crystal  space group  method  remark  formation energy [eV per atom]
HfCo2Cu  P4/mmm, #123  PET-OMat-S (machine-learned potential)  -  -0.22
Cu2B2STe2Se  C2, #5  revTPSS  doubtful: it includes the strain energy of another functional's geometry  0.06